{"compound": "gaseous WMe3⁻", "system": "triplet, anion of: trimethyltungsten", "method": "ωB97X-D3(BJ)", "zero-point energy [eV]": 2.767}
{"compound": "gaseous ZrF(OH)⁻", "system": "doublet, anion of: fluoro(hydroxo)zirconium", "method": "ωB97X-D3(BJ)", "zero-point energy [eV]": 0.363}
{"compound": "gaseous Re(O)H⁺", "system": "doublet, cation of: hydridooxorhenium", "method": "ωB97X-D3(BJ)", "remark": "a ground state's spin is unsure", "zero-point energy [eV]": 0.257}
{"compound": "gaseous MoEtCl3", "system": "name: trichloro(ethyl)molybdenum", "method": "ωB97X-D3(BJ)", "zero-point energy [eV]": 1.863}
{"compound": "gaseous WF5(SH)", "system": "name: pentafluoro(sulfanyl)tungsten", "method": "ωB97X-D3(BJ)", "zero-point energy [eV]": 0.597, "lowest harmonic vibrational frequency [cm-1]": 48, "maximum harmonic wavenumber ν̃_max [cm-1]": 2761}
{"compound": "gaseous WF4(NH2)⁺", "system": "singlet, cation of: amidotetrafluorotungsten", "method": "ωB97X-D3(BJ)", "zero-point energy [eV]": 0.994, "lowest harmonic vibrational frequency [cm-1]": 126, "maximum harmonic wavenumber ν̃_max [cm-1]": 3610}
{"compound": "gaseous LaCl2(NEtMe)⁻", "system": "doublet, anion of: dichloro(ethylmethylamido)lanthanum", "method": "ωB97X-D3(BJ)", "zero-point energy [eV]": 3.011}
{"compound": "gaseous AlHMeCl", "system": "name: chlorohydrido(methyl)aluminium", "method": "ωB97X-D3(BJ)", "zero-point energy [eV]": 1.196, "lowest harmonic vibrational frequency [cm-1]": 37, "maximum harmonic wavenumber ν̃_max [cm-1]": 3145}
{"compound": "gaseous AsH2(OEt)⁻", "system": "doublet, anion of: ethoxyarsine", "method": "ωB97X-D3(BJ)", "remark": "the ion is at best metastable", "zero-point energy [eV]": 2.238}
{"compound": "gaseous SnBrI3⁻", "system": "doublet, anion of: bromotriiodotin", "method": "ωB97X-D3(BJ)", "zero-point energy [eV]": 0.055, "lowest harmonic vibrational frequency [cm-1]": 7, "maximum harmonic wavenumber ν̃_max [cm-1]": 231}
{"compound": "gaseous Co(CO)(NO)(N2)", "system": "name: carbonyl(dinitrogen)(nitrosyl)cobalt", "method": "ωB97X-D3(BJ)", "zero-point energy [eV]": 0.616, "lowest harmonic vibrational frequency [cm-1]": 58, "maximum harmonic wavenumber ν̃_max [cm-1]": 2439}
{"compound": "gaseous HfMeCl⁻", "system": "doublet, anion of: chloro(methyl)hafnium", "method": "ωB97X-D3(BJ)", "zero-point energy [eV]": 0.894, "lowest harmonic vibrational frequency [cm-1]": 43, "maximum harmonic wavenumber ν̃_max [cm-1]": 3094}